| Compound | Symmetry | Case | Method | Result | experiment |
|---|---|---|---|---|---|
| HfAu4 | I4/m, #87 | - | r2SCAN | density 18.08 g/cm³; energy above competing phases 11 meV/atom; cohesive energy 4.42 eV/atom; states at Fermi level 0.25 per eV per atom | - |
| KBe4SiAs2 | P4/mmm, #123 | - | r2SCAN | density 3.13 g/cm³; energy above competing phases 69 meV/atom; cohesive energy 3.52 eV/atom; states at Fermi level 0.19 per eV per atom | - |
| Li2TiSe3 | C2/m, #12 | - | r²SCAN+rVV10 | density 4.39 g/cm³; energy above competing phases -5 meV/atom; cohesive energy 4.08 eV/atom | - |
| TaRh2B2 | Cc, #9 | - | r2SCAN | density 12.07 g/cm³; energy above competing phases -9 meV/atom; cohesive energy 6.87 eV/atom; states at Fermi level 0.34 per eV per atom | - |
| LaScGeH | I4/mmm, #139 | - | r2SCAN | density 5.36 g/cm³; energy above competing phases 31 meV/atom; cohesive energy 4.39 eV/atom; states at Fermi level 0.29 per eV per atom | - |
| caesium tellurite | P321, #150 | - | r2SCAN | density 4.59 g/cm³; energy above competing phases -121 meV/atom; cohesive energy 3.64 eV/atom | - |
| HgZn3O4 | C2/c, #15 | - | r²SCAN+rVV10 | density 7.27 g/cm³; energy above competing phases 39 meV/atom; cohesive energy 3.47 eV/atom | - |
| LuMgPd2 | P4/mmm | - | r2SCAN | density 9.49 g/cm³; energy above competing phases 33 meV/atom; cohesive energy 4.36 eV/atom; states at Fermi level 0.52 per eV per atom | - |
| CaMgBeN2 | I4mm | - | r2SCAN | density 2.64 g/cm³; cohesive energy 4.38 eV/atom | - |
| Cu2TeSe | P4mm | - | r2SCAN | density 6.49 g/cm³; states at Fermi level 0.636 per eV per atom | - |
| PbAcClF4 | R3m, #160 | - | r²SCAN+rVV10 | density 7.26 g/cm³; energy above competing phases 93 meV/atom; cohesive energy 5.13 eV/atom | - |
| VO2F | Pna21 | - | r2SCAN | density 3.45 g/cm³; energy above competing phases -7 meV/atom; cohesive energy 5.45 eV/atom | - |
| KZn4P3 | R-3m, #166 | - | r2SCAN | density 4.10 g/cm³; energy above competing phases -8 meV/atom; cohesive energy 2.52 eV/atom | - |
| ZnPdCl5 | I-4, #82 | - | PBE | density 3.62 g/cm³; energy above competing phases 46 meV/atom; cohesive energy 2.41 eV/atom; states at Fermi level 0.10 per eV per atom | - |
| niobium oxide tribromide | Imm2, #44 | - | r²SCAN+D4 | density 4.13 g/cm³; energy above competing phases 9 meV/atom | - |
| antimony selenide iodide | Pnma, #62 | - | r²SCAN+rVV10 | density 5.35 g/cm³; energy above competing phases 39 meV/atom; cohesive energy 2.64 eV/atom | density = 5.8 g/cm³ (single crystal) |
| Cs2Y2W3O13 | P63/mmc | - | r2SCAN | density 4.81 g/cm³; energy above competing phases 133 meV/atom; cohesive energy 6.20 eV/atom | - |
| MgHfZr | P-3m1, #164 | - | r2SCAN | density 7.08 g/cm³; cohesive energy 4.56 eV/atom; states at Fermi level 0.69 per eV per atom | - |
| Ag2FeGaS4 | I-4, #82 | - | r²SCAN+rVV10 | density 4.63 g/cm³; energy above competing phases 33 meV/atom; cohesive energy 3.82 eV/atom | - |
| MgZnGa | Imm2 | - | PBEsol | density 5.13 g/cm³; states at Fermi level 0.33 per eV per atom | - |
| RbKPtP2 | Cmcm, #63 | - | r²SCAN+rVV10 | density 4.78 g/cm³; energy above competing phases 3 meV/atom; cohesive energy 3.64 eV/atom | - |
| fresnoite-type barium titanium germanate | P4bm, #100 | - | r2SCAN | density 4.80 g/cm³; energy above competing phases 9 meV/atom; cohesive energy 5.71 eV/atom | density = 4.89 g/cm³ (fresnoite type, powder, X-ray) |
| ScAlB4 | Pbam | - | r2SCAN | density 3.42 g/cm³; energy above competing phases 0 meV/atom; cohesive energy 5.93 eV/atom; states at Fermi level 0.16 per eV per atom | - |
| anhydrous lithium hydroxide | P2_13, #198 | - | r²SCAN+rVV10 | density 1.64 g/cm³; energy above competing phases 69 meV/atom; cohesive energy 3.87 eV/atom | LiOH (P4/nmm): density = 1.45 g/cm³ (298 K), cohesive energy = 1111.1 kJ/mol, or 3.8387 eV per atom (standard enthalpy of atomisation at 298 K) |
| LaRuCH2 | P4/mmm | - | r²SCAN+rVV10 | density 7.32 g/cm³; cohesive energy 5.04 eV/atom; states at Fermi level 0.308 per eV per atom | - |
| Sr3O(O2)2 | Immm | - | r2SCAN | density 4.71 g/cm³ | - |
| BaYAgO3 | C2/m, #12 | - | r2SCAN | density 6.63 g/cm³; energy above competing phases 86 meV/atom; cohesive energy 5.48 eV/atom | - |
| RhPdH2 | P4/nmm, #129 | - | PBEsol | density 10.68 g/cm³; states at Fermi level 0.76 per eV per atom | - |
| YSbS | P4/nmm, #129 | - | r2SCAN | density 5.61 g/cm³; energy above competing phases 47 meV/atom; cohesive energy 4.81 eV/atom; states at Fermi level 0.07 per eV per atom | - |
| NaLiTe | P6_3mc, #186 | - | r²SCAN+rVV10 | density 3.68 g/cm³; energy above competing phases 36 meV/atom; cohesive energy 2.88 eV/atom | - |
| CaPtN | P4/mmm, #123 | - | r²SCAN+rVV10 | density 8.46 g/cm³; energy above competing phases 15 meV/atom; cohesive energy 5.22 eV/atom; states at Fermi level 0.32 per eV per atom | - |
| Li2Ba2MoO6 | C2/m | no spin | r2SCAN | density 5.51 g/cm³; cohesive energy 5.30 eV/atom | - |